Crystal, Space group, Case, Method, Remark, Result
a-SiO2 surface with OH coverage of 4.1 nm⁻², -, "etch step (*O)3SiF + COF2(g) → (*O)2SiF2 + *OCOF (COF2 breaking the Si-O back bond), cleavage of the 1.63 Å bond of the Si initially coordinated by F at 1.58 Å and O at 1.60, 1.61 and 1.63 Å, cell area 1.45 nm²", RPBE//r²SCAN+rVV10, "r2SCAN+rVV10 missed its lab check on barriers; one patch of a glass that a learned potential made; one site of one small amorphous model; the reference surface relaxed to a lower form; the surface is metastable, as it has a lower form", activation energy E_a with respect to the adsorbed reactant state 2.03 eV; barrier height relative to the separated reactants 2.23 eV; reverse barrier height 3.42 eV; effective barrier (largest energy rise from an earlier to a later state along the pathway) 2.23 eV
Ta, "Im-3m, cubic", "free-standing 0.66 nm thick (100) film, thickness 4 ML, temperature 300 K, current direction [011]", PBEsol on rescaled r²SCAN geometries, not checked against measurements, width-normalised Sharvin conductance G_Sh/W 7.47 G₀/nm; ballistic conductance per unit area 0.882 ×10¹⁵ S/m²; ballistic G/A as a fraction of the bulk value 0.492; σ/σ_bulk in the constant relaxation time approximation with τ = τ_bulk 0.271
two-atom system of uncharged Br and Hg in free space, -, "lowest-energy state found, μ > 0 for Hg(δ+) polarity", scalar-relativistic r²SCAN, -, electric dipole moment at an internuclear distance of 1.4 Å -0.74 D; electric dipole moment at an internuclear distance of 1.5 Å -0.59 D; electric dipole moment at an internuclear distance of 1.6 Å -0.41 D; electric dipole moment at an internuclear distance of 1.8 Å 0.04 D; electric dipole moment at an internuclear distance of 2 Å 0.65 D; electric dipole moment at an internuclear distance of 2.2 Å 1.35 D
two-atom system of uncharged Ti and Nb in free space, -, "lowest-lying state found, measured from the free-atom dissociation limit", scalar-relativistic MP2, "not checked against measurements; less sure, as one determinant describes the pair poorly", interatomic potential energy U(r) at r = 0.8 Å 301.8 eV; interatomic potential energy U(r) at r = 1.8 Å -1.866 eV; interatomic potential energy U(r) at r = 2 Å -2.397 eV
transition state for the gas-phase silylation reaction Ga(C2H5)3 + SiH4 → Ga(C2H5)2(SiH3) + C2H6, -, reaction path with 2S+1 = 1, ωB97X-D3(BJ), -, forming H–C bond length 1.55 Å; Mayer's bond order for the nascent hydrogen-carbon bond 0.28
amorphous Ga2O3, -, "O atom (bonded to 3 Ga; 2.46 Å from the defect) at interstitial H (charge -1; as H on metal; nearest metals Ga at 1.5 Å, Ga at 2.3 Å, Ga at 3.0 Å, Ga at 3.4 Å and Ga at 3.5 Å)", r2SCAN meta-GGA, "not checked against measurements; a learned potential made the glass; usually not the lowest form at this charge; includes a lasting rearrangement of the glass; without the cell's charged background, about 0.2 eV higher per unit of positive charge; with the core hole its sign may differ", "ΔE_B(O 1s, initial state) with respect to the pristine-film O average -0.41 eV; initial-state contribution to the O 1s binding energy shift, referenced to the same atom with no defect present -0.57 eV"
gas-phase dissociative ionization e⁻ + AlMe2(CH2SiMe3) → AlMe(CH2SiMe3) + CH3⁺ + 2 e⁻, -, -, B2GP-PLYP-D3(BJ)//ωB97X-D3(BJ), not checked against measurements, thermochemical threshold at 0 K 13.23 eV
capture of a free electron by vapor-phase ZrCl(OH) with dissociation to ZrCl⁻ + OH, -, -, r²SCAN-D4//ωB97X-D3(BJ), not checked against measurements; a ground state's spin is unsure, thermochemical threshold at 0 K 4.61 eV
polar Pca2₁ ZrO2 with cation-site fractions of 6.25% Ga and 6.25% Ta, -, "fully relaxed, one Zr28Ga2Ta2O64 special quasirandom structure (SQS), single-domain, x_1 along the long axis and x_3 along P, with P referenced to fluorite", HSE06 hybrid DFT, not checked against measurements, elastic constant C11 278 GPa; elastic constant C22 383 GPa; elastic constant C33 391 GPa; elastic constant C23 126 GPa; elastic constant C13 75 GPa; elastic constant C12 103 GPa
"AlMe3 adsorbed on Ge(100)-(2×1), with one Cl on each dimer atom", -, "coverage 0.78 per nm², intact", rev-vdW-DF2//r²SCAN+rVV10, "not checked against measurements; counts from the monomer, though the vapour can be largely dimers; at best metastable, as a reacted form is lower in r2SCAN+rVV10", E_ads (negative for stable adsorption) -0.35 eV
solid Al(iPr-amd)2Cl, -, "molecular crystal, space group C2/c, Z = 2 in the primitive cell, hypothetical structure based on the Ga analogue", rev-vdW-DF2, this method missed its lab check on differences between like compounds; this functional's sublimation energies depend on the pseudopotentials, "sublimation energy excluding zero-point and thermal contributions 142.2 kJ mol⁻¹; ΔH_subl at 298 K (est., static energy less 2RT) 137.3 kJ mol⁻¹; static sublimation energy without molecular relaxation 152.9 kJ mol⁻¹; monomer relaxation energy E(optimized) − E(crystal geometry) -10.7 kJ mol⁻¹"
gas-phase ion-pair formation e⁻ + InMe(OMe) → InMe⁺ + OCH3⁻ + e⁻, -, -, PBE0-D3(BJ)//ωB97X-D3(BJ), not checked against measurements, thermochemical threshold at 0 K 7.68 eV
Si vacancy near the interface of SiO2 on the (0001) and (000-1) faces of 4H-SiC, -, "3.2 Å into the 4H-SiC from interface 1, the Si face, (0001), of 4H-SiC against SiO2, at a site bonded to 4 C, Fermi level at the VBM of 4H-SiC, against Si", r2SCAN meta-GGA, one site in one model; not checked against measurements, defect formation energy in charge state -1 8.41 eV; defect formation energy in charge state -2 10.13 eV; defect formation energy in charge state -3 12.52 eV; defect formation energy in charge state -4 15.40 eV
gas-phase ion-pair formation e⁻ + RuCpCl(CO)2 → RuCp(CO)2⁺ + Cl⁻ + e⁻, -, -, r²SCAN-D4//ωB97X-D3(BJ), not checked against measurements, thermochemical threshold at 0 K 6.80 eV
"monoclinic Hf0.5Zr0.5O2, space group P21/c, doped with lutetium (12.5% of cation sites) and containing 3.12% compensating oxygen vacancies", -, "cell and ions relaxed to zero stress, single Hf14Zr14Lu4O62 SQS cell", DFT-LDA, not checked against measurements, orientationally averaged ε_∞ 4.97
gas-phase dissociative electron attachment e⁻ + SiF4(PMe3) → SiF3(PMe3) + F⁻, -, -, r²SCAN-D4//ωB97X-D3(BJ), not checked against measurements, thermochemical threshold at 0 K 3.11 eV
freestanding monolayer 2H-WSe2 under 2% biaxial tension with one Se vacancy, -, -, rev-vdW-DF2, -, q at E_F = E_VBM + E_g/2 0.00 e
rutile-phase TiO2 containing 2 Al in place of Ti and 1 vacant O site per 16 formula units, -, "epitaxial (101) film at 50% of the coherent strain on MoO2, lowest in energy of the configurations tested, P1, referred to ideal rutile axes", PBEsol on r²SCAN+rVV10 geometries, not checked against measurements; the rutile cell can't hold a distortion that may lower it; for one orientation of the dopants, a-axis Born effective charge averaged over the O atoms -2.58 e; site-averaged b-axis Born effective charge of oxygen -2.67 e; average Born effective charge of O along the c axis -3.38 e
Mo3S4, "R-3, rhombohedral", -, r2SCAN meta-GGA, -, unit-cell parameter a referred to hexagonal axes 9.255 Å; cell dimension c referred to hexagonal axes 10.943 Å
Cu, "Fm-3m, cubic", "interstitial fluorine atom (F_i), additional low-lying site, F in 4-fold Cu coordination, offset by 1.55 Å from the nearest unrelaxed Cu position", PBEsol on rescaled r²SCAN geometries, not checked against measurements, energy relative to the most stable r2SCAN site (F with 6 Cu neighbors) excluding zero-point energy 0.00 eV
clean W(110) surface, -, "C atom (bonded to 2 O and C, and to W of the surface) of intact adsorbed acetic acid, adsorption density 0.88 nm⁻²", PBEsol ΔSCF on r²SCAN+rVV10 geometries, "not checked against measurements; at best metastable, as a reacted form is lower", chemical shift of the carbon 1s binding energy relative to C with 2 O and one C as neighbours in AcOH vapour after adding the work function of the surface without adsorbate -3.60 eV
clean Al(111) surface, -, "Cl atom (bonded to Al of the surface) of adsorbed atomic Cl, adsorption density 0.91 nm⁻²", RPBE ΔSCF on r²SCAN+rVV10 geometries, not checked against measurements, Cl 2p3/2 core-level shift (CLS) from Cl bound to H in gas-phase HCl after conversion to the vacuum scale by adding the adsorbate-free surface's work function -5.27 eV
interstitial F at the Σ9 (221)[1-10] symmetric tilt grain boundary in fluorite CoSi2, -, "most stable interstitial site, one solute atom per 1.27 nm²", r2SCAN meta-GGA, not checked against measurements, solute segregation energy from a bulk interstitial position in CoSi2 (negative for binding) -1.56 eV
clean Mo(110) surface, -, "reaction C3H9Si* + H2 → C3H10Si + H* at a full inhibitor layer of chlorotrimethylsilane (bound by SiMe3Cl → SiC3H9* + Cl*; 2.0 per nm²), 1.54 nm² periodic slab, gas held at 10 Pa", transition-state theory on rev-vdW-DF2//r²SCAN+rVV10, r2SCAN+rVV10 missed its lab check on layers' densities and losses; a barrierless path may exist; the adsorbed product is no minimum; the products lie above the transition state; the saddle covers only an earlier part of the step, "log10 of the net rate per site in s⁻¹ at 150 °C, ignoring competing reactions -2.4; log10 of the net rate per site in s⁻¹ at 250 °C, ignoring competing reactions 1.1; log10 of the net rate per site in s⁻¹ at 350 °C, ignoring competing reactions 1.6; log10 of the net rate per site in s⁻¹ at 450 °C, ignoring competing reactions 1.8"
hydroxylated (-111) face of monoclinic-phase HfO2 bearing 2.3 terminal and 2.3 bridging OH groups per square nanometer, -, "C atom (in C12H30HfN3; bonded to 3 H and C; one of 6 alike) of the adsorbed product of the step O-H* + Hf(NEt2)4 → O-Hf(NEt2)3* + HNEt2, adsorption density 0.76 nm⁻²", r²SCAN+rVV10, the product may have lower forms, r(C-H) 1.09 Å; interatomic distance between bonded C atoms 1.52 Å; perpendicular height above the outermost heavy atom of the adsorbate-free substrate 2.4 Å
formation of the W(NH2)2⁻ product ion from gas-phase W(NH2)3⁻ by NH2 loss, -, -, ωB97M-V//ωB97X-D3(BJ), not checked against measurements, energy change on dissociation at 0 K 3.67 eV
InGaZnO4, "P2/m, monoclinic", "pair made of a vacant oxygen site and a vacant zinc site (Va_O–Va_Zn), Ga and Zn ordered in rows, charge +1, spin 1/2, on the O site with 2 Ga and 2 Zn at a mean 1.99 Å, about C1 symmetry, nucleus: O with 1 Zn at 2.03 Å and 3 In at 2.13 to 2.17 Å, 2.73 Å from the atom with the most spin", r²SCAN on HSE06 geometries, -, electric quadrupole interaction constant eQV_zz/h of O-17 -1.00 MHz; atomic spin population (Voronoi partitioning) 0.070 electrons
clean (10-10) surface of AlN, -, "surface N atom (bonded to H and 3 Al; level with the adsorbate-free surface's top heavy atom) beside reacted H2 (split into H (on N) and H (on Al)), adsorption density 1.08 nm⁻²", r²SCAN on r²SCAN+rVV10 geometries, other products may be lower, "net Bader charge of the nitrogen atom in the ground state -2.05 e; final-state Bader charge of N, including the core-hole charge -1.61 e"
otherwise hydrogen-terminated Si(110) surface, -, "band of the Si-H stretch of SiH bonded to three Si (2 modes per cell) at the reacting site after the step SiH2Cl2(g) → SiH2Cl* + Cl* (at two bonded surface atoms (bare Si and bare Si)), cell area 1.3 nm²", rev-vdW-DF2, the product may have lower forms, mean internuclear distance r of the bonds taking part in the stretch 1.502 Å
an isolated pair of neutral B and Ir atoms, -, "lowest electronic state found, relative to the separate atoms", scalar-relativistic ωB97M-V, "not checked against measurements; lacks spin-orbit coupling, which matters here", interatomic potential energy U(r) at r = 0.7 Å 192.9 eV; interatomic potential energy U(r) at r = 0.8 Å 112.6 eV; interatomic potential energy U(r) at r = 0.9 Å 64.63 eV; interatomic potential energy U(r) at r = 1 Å 35.60 eV; interatomic potential energy U(r) at r = 1.1 Å 18.39 eV; interatomic potential energy U(r) at r = 1.2 Å 8.074 eV
the reaction CH4* → CH3* + H* on Al/Ni-terminated NiAl(110) precovered with 5.3 CH3 per nm², -, 0.94 nm² cell, optB88-vdW//rev-vdW-DF2, not checked against measurements, reaction energy with each species adsorbed separately 0.67 eV
AuTl2, "I4/mcm, tetragonal", after r2SCAN structural relaxation, HSE06 hybrid DFT, -, Sharvin conductance per unit area through the (001) plane 0.430 ×10¹⁵ S/m²; Sharvin conductance per unit area through the (100) plane 0.493 ×10¹⁵ S/m²; Sharvin conductance per unit area through the (110) plane 0.492 ×10¹⁵ S/m²; Sharvin conductance per unit area through the (101) plane 0.445 ×10¹⁵ S/m²; Sharvin conductance per unit area through the (111) plane 0.458 ×10¹⁵ S/m²